Computed values

DFT-LDA predicts that TiNbRh4Al2 in No. 25 (cell parameters taken from TiNbCo4Al2) has an electronic density of states near the Fermi level (within about 0.2 eV) of 0.627 states/eV per atom.

DFT (PBE) gives CdZnSe2 in No. 160 (+4.5% (0001) biaxial strain) (remark: doubtful: it includes the strain energy of another functional's geometry) an energy relative to the unstrained structure of 5.231 meV atom⁻¹.

PBE+SOC gives β-Sn in I41/amd (+1% biaxial strain in the (110) plane) an electronic density of states near the Fermi level (within about 0.2 eV) of 0.472 states/eV per atom and a Fermi-surface average of vF of 12.48 10⁵ m/s.

PET-OMAD-S+D3(BJ) (machine-learned potential) gives TaNb2VO10 in Pm a lowest optical phonon frequency at Γ (imaginary shown as negative) of -47.03 cm-1.

DFT (r2SCAN) gives Ta2WCN2 in No. 6 a lattice parameter a of 5.173 Å, a cell parameter along the b axis of 2.891 Å, a unit-cell edge length c of 5.236 Å, a density of 14.27 g cm⁻³, an average distance from each atom to its closest neighbor of 2.079 Å and a lattice angle β of the conventional cell of 119.5 degrees.

DFT (PBEsol) predicts that Pt3Pd5Si8 in No. 6 (strained +1.2% in shear between [001] and [010]) has a computed band gap of 0.00 eV.

MACE-MPA-0 (machine-learned potential) predicts that SbVSe4 in No. 156 (remark: doubtful: it includes the strain energy of another functional's geometry) has a ΔHf of -0.33 eV atom⁻¹.

PBE+D3(BJ) predicts that ZnCdSeTe in Pmm2 (-2% uniaxial strain along [010]) has a computed band gap of 0.63 eV.

DFT (PBEsol) gives YInAlN3 in C2/m a mh* (harmonic average over directions) of 0.629 m0.

Stillinger-Weber (force field) gives Cd2ZnTe3 in No. 8 a lowest optical phonon frequency at Γ (imaginary shown as negative) of 45.75 cm-1.

BLYP+D3 predicts that AuInI4 in No. 12 has a ΔHf of -0.66 eV atom⁻¹.

DFT-LDA gives Na4GeO3 in No. 9 a mh* (harmonic average over directions) of 1.726 m0.

DFT-LDA gives SnGe2SiO8 in No. 12 (-3% (001) biaxial strain) a largest Sn–ligand distance in the first coordination shell of 2.018 Å and a (001) out-of-plane strain of 3.246 %.

DFT (PBEsol) predicts that bcc Fe in No. 229 has an electronic density of states near the Fermi level (within about 0.2 eV) of 0.949 states/eV per atom, a Fermi-surface average of vF of 4.139 10⁵ m/s, a spin polarization P close to the Fermi level of 45.22 %, a GH of 102.7 GPa, a polycrystalline Young's modulus (Hill) of 267.6 GPa and an elastic modulus C11 of 328.8 GPa. Measurements on it find a shear modulus of 82 GPa (α bcc), a Young's modulus of 200 GPa (bcc, average) and a C11 of 230 GPa (α, single crystal, 298 K).

GW (G0W0@PBE) gives rock-salt AgCl in No. 225 a computed band gap of 2.22 eV. Experiment gives it a band gap of 3.2 eV (298 K).

rev-vdW-DF2 predicts that Al3B5N8 in No. 25 (pressurized to 4.5 GPa) has a computed band gap of 2.87 eV.

PET-OMat-S+D3(BJ) (machine-learned potential) gives LiMg6AlO8 in No. 123 a volume of 9.0 Å3/atom.

DFT (PBE) gives Mg3ZnO4 in No. 221 ([111] axis strained by -4.5%, remaining dimensions unchanged) (remark: doubtful) a mh* (harmonic average over directions) of 0.943 m0.

DFT (r2SCAN) predicts that Hf2ZrSnO8 in P1 has a volume of 11.7 Å3/atom.

MACE-MPA-0 (machine-learned potential) predicts that Zr2PtZn in P4mm (remark: without LO-TO splitting) has a maximum zone-center phonon frequency (no LO-TO splitting) of 189 cm-1.

rev-vdW-DF2 predicts that GaB2N2P in No. 8 (pressurized to 5 GPa) has an electron effective mass of 0.97 m0.

revPBE predicts that CuCrS2 in No. 160 has a magnetic moment per atom of 0.75 μB per atom.

r²SCAN+rVV10 predicts that Mo3WSe8 in No. 44 has a volume of 20.7 Å3/atom.

DFT (PBE) gives CoTi in No. 221 (remark: doubtful) a spin polarization P close to the Fermi level of 44.28 %.